Computed values

Within PET-OMat-S (machine-learned potential), C1 Ge3 Pb2 Si2 (Fmm2) (remark: doubtful: the cell and its end members may not have kept one structure) is found to have an enthalpy of mixing ΔH_mix from the P-4m2 end members PbSiGe2 and PbSiC2 of 57.89 meV atom⁻¹.
C3 Ge1 Pb2 Si2 (Fmm2) was studied in vdW-DF-cx (remark: doubtful: it includes the strain energy of another functional's geometry), where its enthalpy of mixing ΔH_mix from the P-4m2 end members PbSiGe2 and PbSiC2 equals 141.6 meV atom⁻¹.